Computed values

PBEsol ΔSCF on r²SCAN+rVV10 geometries predicts that a Cl atom (in Cl3Zr; bonded to Zr, and to Hf of the surface) of the adsorbed product of the step O-H* + ZrCl4 → O-ZrCl3* + HCl on amorphous HfO$_2$ with a surface OH density of 6.7 nm⁻² (coverage 0.84 per nm²) (remark: not checked against measurements; one small patch, and a learned potential made the glass; the product may have lower forms) has a Cl 2p3/2 binding energy minus that of Cl bonded to Zr in gaseous ZrCl$_4$ of -2.85 eV.